DFT results

r2SCAN with half a core hole gives an O atom (neighbours Zn at 1.84 Å (which has 3 O), Ga at 1.86 Å (4 O), Zn at 1.90 Å (4 O); 3.05 Å from the defect) at an O vacancy (charge +2; the missing O was bonded to 2 Ga and 1 Zn; nearest metals Zn at 2.8 Å, Ga at 3.0 Å, Ga at 3.1 Å, Ga at 3.1 Å and Zn at 3.1 Å) in amorphous InGaZnO4 of low density (5.24 g/cm³) (remark: such values missed their lab check; a learned potential made the glass; includes a lasting rearrangement of the glass) a shift in the O K-edge absorption threshold with respect to the same atom without the defect of -0.02 eV and an O K-edge absorption centroid shift relative to the same atom without the defect of 0.04 eV.